compound	system	theory	quadrupole coupling eQVzz/h of ²⁷Al [MHz]	field-gradient asymmetry η	net spin on the atom (in its Voronoi cell) [electrons]	net s spin on the atom (in its PAW sphere) [electrons]	net p spin on the atom (in its PAW sphere) [electrons]	net d spin on the atom (in its PAW sphere) [electrons]
w-AlN	Na-for-Al substitution, charge +1, spin 3/2, about C3v symmetry, nucleus: Al with 4 N at 1.86 to 1.90 Å, 3.22 Å from the atom with the most spin, mean of 3 alike	hybrid DFT (HSE06)	-2.88	0.38	-0.003	-0.001	-0.002	0.001